{"compound": "monoclinic AlNF", "space_group": "C2/m", "system": "same cell size and shape as InNF", "method": "HSE06", "theoretical band gap [eV]": 1.54}
{"compound": "GePbC2", "space_group": "P3m1", "system": "at 4 GPa", "method": "LDA", "theoretical band gap [eV]": 0.00}
{"compound": "trigonal CaZrWO₆", "space_group": "P312", "method": "BEEF-vdW", "theoretical band gap [eV]": 3.43}
{"compound": "Sc2IrAgAl4", "space_group": "Amm2", "system": "-1% biaxial strain in the (010) plane", "method": "r²SCAN", "theoretical band gap [eV]": 0.00}